Computed values

formula  symmetry  system  method  result
tetragonal GaZn3Ni4Ba2  P-4m2  with the lattice vectors of Ba2Au4Zn3Ga  GGA-PBEsol  N(E) within ~0.2 eV of EF 0.593 states/eV per atom
tetragonal V2C  I4/mcm  -  WC  N(E) within ~0.2 eV of EF 0.476 states/eV per atom
tetragonal Pt4FePd3  P4/mmm  with the lattice vectors of Mn3FePt4  OFR2  N(E) within ~0.2 eV of EF 1.286 states/eV per atom; spin polarisation near the Fermi level -9.40 %; max. atomic spin moment ms 3.166 μB
monoclinic C8H4Sb2  P2_1/c  -  rVV10  mean atomic volume 16 A^3/atom